{"formula": "GaN", "case": "substitutional calcium impurity at the gallium site next to a substitutional manganese impurity at the gallium site, charge -1, spin 2, about Cs symmetry, nucleus: Ga with 4 N at 1.90 to 1.96 Å, 3.29 Å from the atom with the most spin, mean of 2 alike", "xc": "HSE06", "remark": "the isotropic part lacks core polarization", "principal ⁶⁹Ga hyperfine value (smallest in size) [MHz]": 9.93, "principal ⁶⁹Ga hyperfine value (middle in size) [MHz]": 10.6, "principal ⁶⁹Ga hyperfine value (largest in size) [MHz]": 12.4}